Calculated properties

strontium bismuth oxide (Sr2Bi2O5) [Pnma], temp. 300 K; DFT (r2SCAN); ω at 50% κph accumulation 35 1/cm; ω at 90% κph accumulation 102 1/cm
europium oxide (Eu2O3) [C2/m]; DFT (r2SCAN); mean vibrational frequency 259 1/cm; Debye temperature from the first moment of the phonon density of states 498 K; largest phonon DOS gap 0 1/cm; zero-point energy (ZPE) 48.2 meV/atom; specific heat cv at 298 K 0.304 J/(g K)
Mg3P2 [P42/nmc]; DFT (r2SCAN); specific heat cv at 298 K 0.815 J/(g K)
α-HfW2O8; DFT (r2SCAN); largest electro-optic tensor element rij 0.29 pm/V; maximum electro-optic figure of merit n³r 1.77 pm/V; maximum n³r/ε with ε along the applied field 0.17 pm/V; refractive index n 1.819
hexagonal ZrO, positive charge carriers (holes); HSE06 + SOC; Seebeck coefficient at 900 K and a carrier concentration of 1e+18 cm⁻³ -25 μV K⁻¹; Seebeck coefficient at 900 K and a carrier concentration of 1e+19 cm⁻³ -17 μV K⁻¹; Seebeck coefficient at 900 K and a carrier concentration of 1e+20 cm⁻³ 57 μV K⁻¹; Seebeck coefficient at 900 K and a carrier concentration of 1e+21 cm⁻³ 81 μV K⁻¹
platinum tin selenide (PtSnSe4) [C2/m], positive charge carriers (holes); HSE06 + SOC; Seebeck coefficient at 600 K and a carrier concentration of 1e+18 cm⁻³ 489 μV K⁻¹; Seebeck coefficient at 600 K and a carrier concentration of 1e+19 cm⁻³ 295 μV K⁻¹; Seebeck coefficient at 600 K and a carrier concentration of 1e+20 cm⁻³ 131 μV K⁻¹; Seebeck coefficient at 600 K and a carrier concentration of 1e+21 cm⁻³ 51 μV K⁻¹
Na2Se2 [P63/mmc], holes; r²SCAN + SOC (remark: The undoped crystal's own electrons and holes change the coefficient by 10 μV/K or more up to 10¹⁸ per cm³ at 600 K and up to 10¹⁹ at 900 K, and the second set's often at heavier doping and lower temperature too. Those values, of which some even have their sign reversed, hang on the gap, and on giving electrons and holes the same relaxation time. r2SCAN usually makes a gap too narrow. HSE06 gives these bands a gap of 1.27 eV); Seebeck coefficient at 300 K and a carrier concentration of 1e+18 cm⁻³ 481 μV K⁻¹; Seebeck coefficient at 300 K and a carrier concentration of 1e+19 cm⁻³ 292 μV K⁻¹; Seebeck coefficient at 300 K and a carrier concentration of 1e+20 cm⁻³ 160 μV K⁻¹; Seebeck coefficient at 300 K and a carrier concentration of 1e+21 cm⁻³ 93 μV K⁻¹
AuAlTe2 [Ibam]; r²SCAN+rVV10; rms vibrational amplitude of Au in the a direction at 298 K 0.126 angstrom; √⟨u_b²⟩ of Au at 298 K 0.183 angstrom; rms displacement of Au along c at 298 K 0.220 angstrom; rms vibrational amplitude of Al in the a direction at 298 K 0.127 angstrom; √⟨u_b²⟩ of Al at 298 K 0.143 angstrom; rms displacement of Al along c at 298 K 0.105 angstrom
galena (PbS) [Fm-3m], positive charge carriers (holes); HSE06 + SOC; Seebeck coefficient at 900 K and a carrier concentration of 1e+18 cm⁻³ 45 μV K⁻¹; Seebeck coefficient at 900 K and a carrier concentration of 1e+19 cm⁻³ 228 μV K⁻¹; Seebeck coefficient at 900 K and a carrier concentration of 1e+20 cm⁻³ 160 μV K⁻¹
SrZnMn(PO4)2 [P-1], temp. 600 K; r²SCAN+U; median heat-carrier MFP 9.8 nm; median speed of heat-carrying phonons 2.8 km/s; median lifetime of the phonons responsible for heat conduction 3.2 ps
beta-CdP2 [P43212]; r²SCAN + SOC; S (undoped, τ ∝ 1/DOS, 900 K) -672 μV K⁻¹
Mg2CdSeS2 [Cmc2_1]; r²SCAN and r²SCAN+rVV10; na 2.101; refractive index for light polarized along the b axis 2.104; index of refraction for c-polarized light 2.129
CaAg5SbO6 [P-31c]; DFT (r2SCAN); total (electronic + ionic) dielectric constant 11.2
Hg3Se2Cl2 [I2_13], temp. 300 K; r²SCAN+rVV10; median heat-carrier MFP 25 nm; median speed of heat-carrying phonons 1.0 km/s; median lifetime of the phonons responsible for heat conduction 25 ps
CdSiAsP [Cc]; DFT (r2SCAN); largest electro-optic tensor element rij 4.09 pm/V; maximum electro-optic figure of merit n³r 140 pm/V; maximum n³r/ε with ε along the applied field 10.8 pm/V
nickel platinum sulfide (NiPtS4) [P2/m], temp. 600 K; r²SCAN+rVV10; ω at 50% κph accumulation 79 1/cm; ω at 90% κph accumulation 148 1/cm
Cu2ZnSiTe2Se2 [Fmm2]; r²SCAN + SOC (remark: The undoped crystal's own electrons and holes change the coefficient by 10 μV/K or more up to 10¹⁹ per cm³ at 600 K and up to 10¹⁹ at 900 K, and the second set's often at heavier doping and lower temperature too. Those values, of which some even have their sign reversed, hang on the gap, and on giving electrons and holes the same relaxation time. r2SCAN usually makes a gap too narrow. HSE06 gives these bands a gap of 0.85 eV); ratio of c-axis electrical conductivity to relaxation time at 300 K without doping 0.0021 ×10¹⁸ per Ω m s; ratio of c-axis electrical conductivity to relaxation time at 600 K without doping 0.12 ×10¹⁸ per Ω m s; ratio of c-axis electrical conductivity to relaxation time at 900 K without doping 0.64 ×10¹⁸ per Ω m s
stannite Cu2CoSnSe4; DFT (r2SCAN); rms displacement of Cu along c at 298 K 0.132 angstrom; root-mean-square displacement of copper perpendicular to the c axis at 298 K 0.126 angstrom; rms displacement of Co along c at 298 K 0.102 angstrom; root-mean-square displacement of cobalt perpendicular to the c axis at 298 K 0.103 angstrom; rms displacement of Sn along c at 298 K 0.099 angstrom; root-mean-square displacement of tin perpendicular to the c axis at 298 K 0.098 angstrom
KSb(PO4)2 [R-3]; DFT (r2SCAN); average on-site IFC (K) 20 N/m; average on-site IFC (Sb) 634 N/m; average on-site IFC (P) 1007 N/m; average on-site IFC (O) 358 N/m
manganese indium gallium fluoride (MnInGaF6) [P312]; r²SCAN+U; shortest Ga–F distance 1.90 angstrom; shortest Mn–F distance 2.13 angstrom; shortest In–F distance 2.76 angstrom
La3Zn3Ge2SbO14 [P321], positive charge carriers (holes); r²SCAN + SOC (remark: The holes are so heavy that they may hop rather than move in bands, which the calculation assumes); peak thermoelectric power factor per relaxation time at 300 K 9.8 ×10¹⁰ W/(m K² s); peak thermoelectric power factor per relaxation time at 600 K 13 ×10¹⁰ W/(m K² s); peak thermoelectric power factor per relaxation time at 900 K 14 ×10¹⁰ W/(m K² s)
Nb2Te3 [C2/m]; r²SCAN+rVV10; Δa/a (%) per 1% ΔV/V 0.55; percent change in lattice parameter b per 1% change in volume 0.09; Δc/c (%) per 1% ΔV/V 0.12
calcium cobalt iron fluoride (CaCoFeF6) [P4_2nm]; r²SCAN+U and HSE06; maximum polar LO phonon wavenumber 529 1/cm
Ba3NbP3O [Pnma], temp. 300 K; r²SCAN+rVV10; cubic anharmonic force as a percentage of the harmonic force at classical thermal displacements 17; percentage contribution of four-phonon processes to the scattering of heat-carrying phonons 5; wave-like tunneling share of κL in percent 5